First-principles data

| Formula | Functional | Remark | Adsorption energy relative to the free atom (negative = bound) [eV] |
|---|---|---|---|
| Au/Ru(0001) (single adatom, 3% biaxial tensile strain) | PBEsol | the same calculation in r2SCAN+rVV10 missed its lab check on metal adatoms | -3.750 |
| individual Pd adatom on top of the second pseudomorphic Pd layer on W(110) | r2SCAN+rVV10 | this method missed its lab check on metal adatoms; the added element's arrangement is assumed | -3.484 |